With PBEsol, we obtain for Pd<sub>3</sub>Pt<sub>5</sub>Au<sub>4</sub> (space group P-1, #2) an E<sub>form</sub> of 0.0 eV atom⁻¹.
Calculations on Na<sub>2</sub>CuN (space group P-3m1, #164) with r²SCAN yield an E<sub>form</sub> of 0.0 eV atom⁻¹.
Calculations on LiPaO3 (space group C2221) with r2SCAN+rVV10 yield an E<sub>form</sub> of -3.4 eV atom⁻¹.
Calculations on CaSn<sub>2</sub>O<sub>5</sub> (space group Cmcm, #63) with HSE06 yield an E<sub>form</sub> of -2.0 eV atom⁻¹.
Calculations on Zr<sub>5</sub>CN<sub>4</sub> (space group C2/m, #12) with r²SCAN yield an E<sub>form</sub> of -1.8 eV atom⁻¹.
Calculations on Zr<sub>6</sub>Nb<sub>2</sub>O<sub>17</sub> (space group C2, #5) with r²SCAN yield an E<sub>form</sub> of -3.5 eV atom⁻¹.
Calculations on Cs<sub>2</sub>KIn<sub>4</sub>B<sub>4</sub>N<sub>4</sub> (space group P-6m2, #187) with r2SCAN+rVV10 yield an E<sub>form</sub> of -0.8 eV atom⁻¹.
With r²SCAN, we obtain for ordered Sn<sub>0.0625</sub>Si<sub>0.9375</sub> (space group F-43m, #216) an E<sub>form</sub> of 0.0 eV atom⁻¹.
Calculations on Ce8ThC9 (space group I4/mmm) with r²SCAN yield an E<sub>form</sub> of -0.2 eV atom⁻¹.
Calculations on Cu<sub>3</sub>SbTe<sub>4</sub> (space group Pmn2<sub>1</sub>, #31) with r²SCAN yield an E<sub>form</sub> of -0.1 eV atom⁻¹.
Calculations on VCuSi (space group P4/nmm, #129) with r²SCAN yield an E<sub>form</sub> of -0.3 eV atom⁻¹.
Calculations on Cs8Zr4Ti6Si6O35Te (space group P1) with r²SCAN yield an E<sub>form</sub> of -3.0 eV atom⁻¹.